First-principles data

r²SCAN gives tetragonal U₂AsN₂ in I4/mmm, No. 139 an atomic volume of 17.3 A^3/atom.
GGA-PBE gives hexagonal Fe₂Ga in P6₃/mmc, No. 194 a ρ of 8.04 g/cc, a decomposition energy ΔEd (compound minus competing phases) of 94 meV per atom, a cohesive energy per atom of 4.20 eV per atom and a density of states at the Fermi energy of 0.92 per eV per atom.
r²SCAN predicts that Na3AsF6 in C2/m has a magnetic moment of 0.00 μB per atom.
Experimentally, V2O5 (Pmmn) has a density of 3.357 g/cm³ (rhombic, 291 K) and a cohesive energy of 3802 kJ/mol (orthorhombic, atomization energy at 0 K). r²SCAN gives alpha-V₂O₅ in Pmmn, No. 59 a ρ of 3.39 g/cc and a cohesive energy per atom of 5.83 eV per atom.
GGA-PBE predicts that trigonal W₂Al in P3̄m1, No. 164 has an atomic volume of 15.7 A^3/atom.
r²SCAN gives tetragonal CeNF in P4/nmm, No. 129 a ΔEf of -2.84 eV per atom.
GGA-PBE predicts that palladinite (PdO) has a bulk modulus of 157 GPa.
r²SCAN gives tetragonal YPt₂Ga₂ in P4/nmm, No. 129 an atomic volume of 18.2 A^3/atom.
r2SCAN+rVV10 gives K2Au2P2Se6 in C2/m a ρ of 5.24 g/cc, a decomposition energy ΔEd (compound minus competing phases) of -8 meV per atom and a cohesive energy per atom of 3.28 eV per atom.
r²SCAN predicts that orthorhombic PbSiO₃ in P2₁2₁2₁, No. 19 has a computed VBM–CBM gap of 3.93 eV.
r2SCAN+D4 predicts that monoclinic SiH₃Cl in P2₁/c, No. 14 has a ρ of 1.36 g/cc.
r²SCAN gives monoclinic Sr₂Os₃B₅ in C2, No. 5 a ΔEf of -0.09 eV per atom.
r²SCAN predicts that cubic Rb₂KRhF₆ in Fm3̄m, No. 225 has a magnetic moment of 0.00 μB per atom.
HSE gives orthorhombic Mn₃Fe₂Se₆ in Pmm2, No. 25 a computed VBM–CBM gap of 1.90 eV.
GGA-PBE gives CsK in Cmcm an atomic volume of 95.1 A^3/atom.
r2SCAN+U+rVV10 gives trigonal Mn₄NI₅ in P31m, No. 157 a maximum local moment m_max of 3.93 μB, a saturation magnetic polarisation Js of 0.00 T and an energy change from FM to the most stable non-FM ordering of -104 meV per magnetic atom.
r²SCAN gives monoclinic CaEu₃N₂H₂ in Cm, No. 8 an atomic volume of 17.0 A^3/atom.
r2SCAN, on the structure from r2SCAN+rVV10 gives monoclinic Hg₃IBr₅ in Cc, No. 9 a high-frequency dielectric constant calculated with r2SCAN of 4.32.
HSE predicts that tetragonal BaNiC₂ in I4̄m2, No. 119 has a computed smallest direct gap of 1.17 eV.
r²SCAN predicts that CdMn3Te4 in I-42m has a ρ of 5.05 g/cc and a cohesive energy per atom of 3.06 eV per atom.
GGA-PBE gives orthorhombic K₂NiSb₂ in Cmcm, No. 63 a ΔEf of -0.34 eV per atom.
HSE gives trigonal PaO₂F in P3m1, No. 156 a computed smallest direct gap of 5.17 eV.
r2SCAN+U gives rhombohedral Na₂FeGaO₄ in R3̄m, No. 166 a ρ of 4.70 g/cc and a decomposition energy ΔEd (compound minus competing phases) of 9 meV per atom.
HSE gives tetragonal EuGa₂H₈ in I4̄, No. 82 a maximum local moment m_max of 6.75 μB, a saturation magnetic polarisation Js of 0.56 T and an energy change from FM to the most stable non-FM ordering of 0.0 meV per magnetic atom.